{"compound": "amorphous Ga-Zn oxide (Ga:Zn = 5:1)", "system": "O atom (bonded to 3 Ga and 1 Zn at 1.87 to 2.18 Å), defect-free, quenched sample 5", "method": "r²SCAN", "remark": "such values missed their lab check; a learned potential made the glass", "nuclear quadrupole coupling constant C_Q of ¹⁷O [MHz]": -2.86, "electric field gradient asymmetry parameter": 0.83}
{"compound": "amorphous In-Ga-Zn-O (In:Ga:Zn = 1:1:2)", "system": "O atom (bonded to 1 Ga and 3 Zn at 1.83 to 2.05 Å), defect-free, melt-quenched sample 7", "method": "r²SCAN", "remark": "such values missed their lab check; a learned potential made the glass", "nuclear quadrupole coupling constant C_Q of ¹⁷O [MHz]": -1.89, "electric field gradient asymmetry parameter": 0.47}
{"compound": "amorphous indium-gallium oxide (2:1 In:Ga)", "system": "O atom (bonded to 4 In; 3.30 Å from the defect) at interstitial H (charge -1; as H on metal; nearest metals In at 1.9 Å, In at 1.9 Å, Ga at 2.6 Å, In at 3.2 Å and Ga at 3.3 Å)", "method": "r²SCAN", "remark": "such values missed their lab check; a learned potential made the glass; usually not the lowest form at this charge; includes a lasting rearrangement of the glass; the sign means little, as η is near 1", "nuclear quadrupole coupling constant C_Q of ¹⁷O [MHz]": -2.37, "electric field gradient asymmetry parameter": 0.94}
{"compound": "amorphous In-Ga-Zn oxide (In:Ga:Zn = 2:1:2)", "system": "O atom (neighbours Ga at 1.89 Å (which has 4 O), In at 2.09 Å (6 O), In at 2.25 Å (6 O); 2.84 Å from the defect) at an O vacancy holding one H (charge -1; as H on metal; the missing O was bonded to 3 In and 1 Zn; nearest metals In at 1.8 Å, In at 2.2 Å, Zn at 2.2 Å, In at 2.3 Å and Zn at 3.7 Å)", "method": "LAK on r2SCAN geometries", "remark": "such values missed their lab check; a learned potential made the glass; it may ionize in a larger cell; metals trap two of the electrons, and in HSE06 such forms are almost never as stable as charge +1", "nuclear quadrupole coupling constant C_Q of ¹⁷O [MHz]": 4.27, "electric field gradient asymmetry parameter": 0.10}
{"compound": "amorphous In-Ga-Zn-O (In:Ga:Zn = 2:3:1)", "system": "O atom (bonded to 2 In and 1 Ga; to 2 In, 1 Ga and 1 Zn without the defect; 2.96 Å from the defect) at an O vacancy (charge 0; the missing O was bonded to 3 In and 1 Ga; nearest metals In at 1.7 Å, In at 2.3 Å, Ga at 2.5 Å, Ga at 2.8 Å and In at 2.8 Å)", "method": "r²SCAN", "remark": "such values missed their lab check; a learned potential made the glass; the sign means little, as η is near 1", "nuclear quadrupole coupling constant C_Q of ¹⁷O [MHz]": 3.55, "electric field gradient asymmetry parameter": 0.92}
{"compound": "amorphous gallium-zinc oxide (1:5 Ga:Zn)", "system": "O atom (bonded to 1 Ga and 2 Zn; 3.57 Å from the defect) at interstitial H (charge -1; as H on metal; nearest metals Zn at 1.7 Å, Zn at 2.0 Å, Zn at 2.4 Å, Zn at 2.5 Å and Zn at 2.9 Å)", "method": "LAK on r2SCAN geometries", "remark": "such values missed their lab check; a learned potential made the glass; usually not the lowest form at this charge; the sign means little, as η is near 1", "nuclear quadrupole coupling constant C_Q of ¹⁷O [MHz]": 3.91}
{"compound": "amorphous Ga-Zn oxide (Ga:Zn = 1:2)", "system": "O atom (bonded to 2 Ga and 1 Zn; 3.65 Å from the defect) at interstitial H (charge +1; as a hydroxyl; nearest metals Ga at 2.4 Å, Zn at 2.4 Å, Zn at 2.5 Å, Zn at 2.9 Å and Zn at 3.0 Å)", "method": "LAK on r2SCAN geometries", "remark": "such values missed their lab check; a learned potential made the glass; includes a lasting rearrangement of the glass", "nuclear quadrupole coupling constant C_Q of ¹⁷O [MHz]": 4.19}
{"compound": "amorphous Ga2O3", "system": "O atom (bonded to 3 Ga; 3.81 Å from the defect) at interstitial H (charge +1; as a hydroxyl; nearest metals Ga at 2.4 Å, Ga at 2.4 Å, Ga at 2.5 Å, Ga at 2.5 Å and Ga at 2.6 Å)", "method": "HSE06 on r2SCAN geometries", "remark": "such values missed their lab check; a learned potential made the glass", "nuclear quadrupole coupling constant C_Q of ¹⁷O [MHz]": 6.03}
{"compound": "amorphous indium-gallium oxide (1:5 In:Ga)", "system": "O atom (bonded to 3 Ga at 1.86 to 1.88 Å), defect-free, melt-quenched sample 8", "method": "r²SCAN", "remark": "such values missed their lab check; a learned potential made the glass", "nuclear quadrupole coupling constant C_Q of ¹⁷O [MHz]": 5.29, "electric field gradient asymmetry parameter": 0.70}
{"compound": "amorphous In-Ga-Zn-O (In:Ga:Zn = 1:2:1)", "system": "O atom (bonded to 2 Ga and 1 Zn; 3.68 Å from the defect) at interstitial H (charge +1; as a hydroxyl; nearest metals Ga at 2.5 Å, Ga at 2.5 Å, Zn at 2.9 Å, In at 3.0 Å and In at 4.0 Å)", "method": "r²SCAN", "remark": "such values missed their lab check; a learned potential made the glass; includes a lasting rearrangement of the glass", "nuclear quadrupole coupling constant C_Q of ¹⁷O [MHz]": 5.15, "electric field gradient asymmetry parameter": 0.39}
{"compound": "amorphous In-Ga-Zn-O (In:Ga:Zn = 1:4:1)", "system": "O atom (bonded to 1 In, 1 Ga and 1 Zn; 3.53 Å from the defect) at an O vacancy holding two H (charge +2; as one H on metal and a hydroxyl; the missing O was bonded to 1 In, 1 Ga and 2 Zn; nearest metals Zn at 1.9 Å, Zn at 2.0 Å, Ga at 2.2 Å, In at 2.4 Å and Ga at 3.5 Å)", "method": "LAK on r2SCAN geometries", "remark": "such values missed their lab check; a learned potential made the glass; the structure isn't a minimum in HSE06", "nuclear quadrupole coupling constant C_Q of ¹⁷O [MHz]": 5.20}
{"compound": "In₂O₃ in the amorphous phase", "system": "O atom (neighbours In at 2.11 Å (which has 5 O), In at 2.14 Å (5 O), In at 2.33 Å (6 O), In at 2.39 Å (6 O); 2.53 Å from the defect) at an O vacancy (charge +2; the missing O was bonded to 3 In; nearest metals In at 2.3 Å, In at 2.3 Å, In at 2.6 Å, In at 3.0 Å and In at 3.5 Å)", "method": "HSE06 on r2SCAN geometries", "remark": "such values missed their lab check; a learned potential made the glass; includes a lasting rearrangement of the glass", "nuclear quadrupole coupling constant C_Q of ¹⁷O [MHz]": 4.19, "electric field gradient asymmetry parameter": 0.33}
{"compound": "amorphous In-Ga-Zn oxide (In:Ga:Zn = 3:2:1)", "system": "O atom (bonded to 3 In and 1 Ga at 2.00 to 2.19 Å), defect-free, quenched sample 6", "method": "HSE06 on r2SCAN geometries", "remark": "such values missed their lab check; a learned potential made the glass; the sign means little, as η is near 1", "nuclear quadrupole coupling constant C_Q of ¹⁷O [MHz]": 3.40}
{"compound": "amorphous In-Ga-Zn oxide (In:Ga:Zn = 1:3:6)", "system": "O atom (bonded to 1 Ga and 2 Zn at 1.81 to 1.97 Å) (the higher in coupling of 2 such), defect-free, quenched sample 8", "method": "r²SCAN", "remark": "such values missed their lab check; a learned potential made the glass", "nuclear quadrupole coupling constant C_Q of ¹⁷O [MHz]": 4.60, "electric field gradient asymmetry parameter": 0.23}
{"compound": "amorphous gallium-zinc oxide (1:1 Ga:Zn)", "system": "O atom (neighbours Ga at 1.81 Å (which has 4 O), Ga at 1.81 Å (4 O), Zn at 2.07 Å (4 O); 3.29 Å from the defect) at an O vacancy (charge +2; the missing O was bonded to 2 Ga and 1 Zn; nearest metals Ga at 1.6 Å, Ga at 2.0 Å, Zn at 2.0 Å, Zn at 3.0 Å and Zn at 3.4 Å)", "method": "LAK on r2SCAN geometries", "remark": "such values missed their lab check; a learned potential made the glass; includes a lasting rearrangement of the glass", "nuclear quadrupole coupling constant C_Q of ¹⁷O [MHz]": -4.66, "electric field gradient asymmetry parameter": 0.84}
{"compound": "amorphous In-Zn oxide (In:Zn = 2:1)", "system": "O atom (bonded to 2 In and 2 Zn at 1.89 to 2.32 Å), defect-free, quenched sample 7", "method": "r²SCAN", "remark": "such values missed their lab check; a learned potential made the glass", "nuclear quadrupole coupling constant C_Q of ¹⁷O [MHz]": 2.68, "electric field gradient asymmetry parameter": 0.34}
{"compound": "amorphous indium-gallium oxide (1:1 In:Ga)", "system": "O atom (neighbours Ga at 1.96 Å (which has 5 O), In at 2.15 Å (5 O), In at 2.21 Å (4 O), In at 2.31 Å (6 O); 2.65 Å from the defect) at an O vacancy holding one H (charge +1; as H on metal; the missing O was bonded to 2 In and 1 Ga; nearest metals Ga at 1.7 Å, In at 2.2 Å, In at 2.3 Å, In at 3.6 Å and In at 3.7 Å)", "method": "HSE06 on r2SCAN geometries", "remark": "such values missed their lab check; a learned potential made the glass", "nuclear quadrupole coupling constant C_Q of ¹⁷O [MHz]": -2.68, "electric field gradient asymmetry parameter": 0.83}
{"compound": "amorphous In-Zn oxide (In:Zn = 1:2)", "system": "O atom (bonded to 1 In and 3 Zn at 1.95 to 2.21 Å), defect-free, quenched sample 5", "method": "HSE06 on r2SCAN geometries", "remark": "such values missed their lab check; a learned potential made the glass", "nuclear quadrupole coupling constant C_Q of ¹⁷O [MHz]": -1.87}
{"compound": "amorphous indium-zinc oxide (5:1 In:Zn)", "system": "O atom (bonded to 3 In at 2.05 to 2.10 Å), defect-free, melt-quenched sample 7", "method": "r²SCAN", "remark": "such values missed their lab check; a learned potential made the glass", "nuclear quadrupole coupling constant C_Q of ¹⁷O [MHz]": 4.58, "electric field gradient asymmetry parameter": 0.12}
{"compound": "amorphous In-Ga-Zn-O (In:Ga:Zn = 5:1:6)", "system": "O atom (bonded to 2 In and 2 Zn; 3.25 Å from the defect) at an O vacancy (charge +2; the missing O was bonded to 4 Zn; nearest metals Zn at 2.0 Å, Zn at 2.1 Å, Zn at 2.1 Å, Zn at 2.3 Å and Ga at 3.3 Å)", "method": "HSE06 on r2SCAN geometries", "remark": "such values missed their lab check; a learned potential made the glass", "nuclear quadrupole coupling constant C_Q of ¹⁷O [MHz]": 1.14}
{"compound": "amorphous InGaZnO₄ with a low mass density of 4.75 g cm⁻³", "system": "O atom (neighbours Zn at 1.89 Å (which has 3 O), Zn at 1.96 Å (4 O), Zn at 2.00 Å (4 O), Zn at 2.04 Å (4 O); 2.74 Å from the defect) at an O vacancy (charge +2; the missing O was bonded to 1 In and 3 Zn; nearest metals Zn at 2.0 Å, Zn at 2.5 Å, In at 2.5 Å, Zn at 2.9 Å and Zn at 3.2 Å)", "method": "LAK on r2SCAN geometries", "remark": "such values missed their lab check; a learned potential made the glass", "nuclear quadrupole coupling constant C_Q of ¹⁷O [MHz]": 2.24, "electric field gradient asymmetry parameter": 0.57}
{"compound": "amorphous gallium-zinc oxide (2:1 Ga:Zn)", "system": "O atom (bonded to 2 Ga and 1 Zn; 3.23 Å from the defect) at interstitial H (charge +1; as a hydroxyl; nearest metals Zn at 2.4 Å, Ga at 2.5 Å, Ga at 2.8 Å, Ga at 2.8 Å and Ga at 2.9 Å)", "method": "HSE06 on r2SCAN geometries", "remark": "such values missed their lab check; a learned potential made the glass; includes a lasting rearrangement of the glass", "nuclear quadrupole coupling constant C_Q of ¹⁷O [MHz]": 5.20}
{"compound": "amorphous In-Ga-Zn-O (In:Ga:Zn = 3:1:1)", "system": "O atom (bonded to 3 In; 2.83 Å from the defect) at an O vacancy with one H 2.7 Å away (charge -1; as H on metal; the missing O was bonded to 2 In and 1 Ga; the metals nearest to the vacant site are In at 1.5 Å, Ga at 1.7 Å, In at 2.9 Å, Zn at 3.2 Å and In at 3.3 Å)", "method": "r²SCAN", "remark": "such values missed their lab check; a learned potential made the glass; metals trap two of the electrons, and in HSE06 such forms are almost never as stable as charge +1; includes a lasting rearrangement of the glass", "nuclear quadrupole coupling constant C_Q of ¹⁷O [MHz]": 3.44, "electric field gradient asymmetry parameter": 0.46}
{"compound": "amorphous indium-zinc oxide (1:1 In:Zn)", "system": "O atom (bonded to 3 In and 1 Zn; 2.71 Å from the defect) at an O vacancy with one H 4.2 Å away (charge +1; as H on metal; the missing O was bonded to 3 In and 1 Zn; the metals nearest to the vacant site are In at 2.0 Å, In at 2.3 Å, In at 2.5 Å, Zn at 2.6 Å and Zn at 2.6 Å)", "method": "r²SCAN", "remark": "such values missed their lab check; a learned potential made the glass", "nuclear quadrupole coupling constant C_Q of ¹⁷O [MHz]": 3.20, "electric field gradient asymmetry parameter": 0.74}